Calculated properties

WC run on VO (vanadium(II) oxide) in R3̄m, rhombohedral, initially C2/m (remark: doubtful: it includes the strain energy of another functional's geometry) finished: total energy with respect to the R3̄m structure = 0.69 meV/atom
PBEsol+D3(BJ) run on P (elemental phosphorus) in R3̄m, rhombohedral, initially C2/m (remark: doubtful: it includes the strain energy of another functional's geometry) finished: total energy with respect to the R3̄m structure = 0.03 meV/atom
rSCAN run on Na5InF8 in I-4 (remark: doubtful: it includes the strain energy of another functional's geometry) finished: total energy with respect to the R3̄m structure = 1.27 meV/atom
HSE06 run on Ba₂AuN in R3m, rhombohedral (remark: doubtful: it includes the strain energy of another functional's geometry) finished: total energy with respect to the R3̄m structure = 1.47 meV/atom
LDA (VWN) run on MgGe₂ in I4/mmm, tetragonal (remark: doubtful: it includes the strain energy of another functional's geometry) finished: total energy with respect to the R3̄m structure = 103.0 meV/atom
LDA run on NaBiS₂ (sodium bismuth disulfide) in R3̄m, rhombohedral, initially P3̄m1 finished: total energy with respect to the R3̄m structure = 0.33 meV/atom
HSE03 run on MgIn₂Se₄ (magnesium indium selenide) in P4̄2m, tetragonal (remark: doubtful: it includes the strain energy of another functional's geometry) finished: total energy with respect to the R3̄m structure = 3.01 meV/atom
RPA@r2SCAN run on Na₂O (sodium monoxide) in P6₃mc, hexagonal finished: total energy with respect to the R3̄m structure = 10.38 meV/atom